DFT results

According to HSE06@PBE, OI-hafnium oxide has a calculated bandgap energy of 5.9 eV. Experiment gives HfO2 (monoclinic, P21/c) a band gap of 6.0 eV (approximate).

According to GFN1-xTB (tight binding), BP (boron phosphide) in #187 has a Voigt–Reuss–Hill shear modulus of 37.34 GPa, an E_Hill of 96.17 GPa, a C11 of 411.6 GPa, a C12 of 155.6 GPa, a C13 of 2.32 GPa and a C33 of 22.82 GPa. Experimentally, BP (F-43m) has a shear modulus of 136 GPa and a Young's modulus of 324 GPa.

According to RPBE, Pb2SnSe3 in #47 (pressure: 1.5 GPa) has an electronic density of states near the Fermi level (within about 0.4 eV) of 0.381 states/eV per atom.

At the PET-MAD-S 1.6 (machine-learned potential) level, trigonal platinum dibismuthide in #157 shows an energy relative to the Pa-3 phase of 55.79 meV/atom.